{"formula": "the reaction H2O* → OH* + H* on Ru(0001) precovered with 2.5 acac per nm²", "case": "1.59 nm² cell, acac: acetylacetonate", "xc": "harmonic transition-state theory on r2SCAN+rVV10//rev-vdW-DF2", "remark": "the same calculation in rev-vdW-DF2 missed its lab check on clean surfaces' barriers", "log10 of the forward rate constant in s⁻¹ (200 °C)": -1.2, "log10 of the forward rate constant in s⁻¹ (300 °C)": 1.4, "log10 of the forward rate constant in s⁻¹ (400 °C)": 3.2, "log10 of the backward rate constant in s⁻¹ (300 °C, per site at unit coverages)": 0.3}
{"formula": "splitting of CH2CCHC* into CH2C* and CHC* on the (111) face of iridium with preadsorbed carbon at 3.9 × 10¹⁴ cm⁻²", "case": "supercell area of 1.03 nm²", "xc": "harmonic transition-state theory on optB88-vdW//rev-vdW-DF2", "remark": "the same calculation in rev-vdW-DF2 missed its lab check on clean surfaces' barriers; the layer rearranges into a higher form than its reference, and a lower one may exist; the search may have missed a lower arrangement of the layer", "log10 of the forward rate constant in s⁻¹ (200 °C)": -3.0, "log10 of the forward rate constant in s⁻¹ (300 °C)": 0.0, "log10 of the forward rate constant in s⁻¹ (400 °C)": 2.1, "log10 of the backward rate constant in s⁻¹ (300 °C, per site at unit coverages)": 4.1}